Q: What does r2SCAN give for C in place of Si at the coincidence-lattice heterointerface of C54 TiSi2(001) and N-terminated wurtzite AlN(000-1) (substitution for Si, distance to interface plane 3.0 Å, 1 solute/0.79 nm², 4:9 surface cells, twisted by 0.1°, AlN strained by 2.5% and 1.9% in plane, shortest axis a and longest c) (remark: not checked against measurements; an idealized interface, with no sites tried inside the AlN; a lower, rearranged form isn't counted; the solute relaxes over 1 Å off that site)?
A: The segregation energy from its most stable form, off the lattice sites beside an empty Si site, in bulk TiSi2 (negative if bound) is -2.05 eV.